crystal & theory & remark & H interstitial migration barrier along [1$\bar{1}$0] [eV] & H interstitial migration barrier along [22$\bar{1}$] [eV] \\
\hline
H diffusion along the Σ9 (114)[1$\bar{1}$0] STGB in fcc Ir & GGA-PBEsol & the same calculation in r2SCAN missed its lab check & 0.14 & 1.17 \\